- MgScCu₂Ga₂ (P3̄m1, No. 164), neutral antisite Ga on the Sc sublattice (Ga_Sc), 36-atom supercell, referenced to the pure elements: r2SCAN+rVV10 formation energy 2.34 eV
- filled skutterudite LaRu₄As₁₂, Pt on the Ru site (Pt_Ru), 1 of 8 replaced: r2SCAN meta-GGA lattice constant a 8.560 Å, average bond length at the dopant site (6 nearest neighbors) 2.511 Å, relative change in mean atomic volume 0.539 %
- AgTeI (C2/m, No. 12), (010) surface, 4.2 Å thin film: HISS+SOC computed minimum vertical band gap 1.001 eV
- MgY5Sc4 (P4/mmm), (110) surface, 9.7 Å film: WC density of states N(E) averaged over approximately E_F ± 0.2 eV 1.939 states/eV per atom
- Sc3Ir2Ga3 (P31m), La substituting for Sc, 1 in 9: r2SCAN meta-GGA (remark: doubtful: the result may have an error that comes from the set-up or the analysis) average bond length at the dopant site (4 nearest neighbors) 2.986 Å
- Hf3RhCu2 (P4/mmm): GGA-PBEsol computed band-gap energy 0.00 eV
- CoPd₂ (I4/mmm, No. 139), (001) surface, 22.2 Å thin film: r2SCAN meta-GGA net magnetic moment μ 0.92 Bohr magnetons per atom
- ordered Mg₀.₅Hg₀.₅S (Pmc2₁, No. 26), (010) surface, 21.0 Å thin film: SevenNet-0+D3(BJ) (machine-learned potential) surface energy per unit area 0.34 J/m^2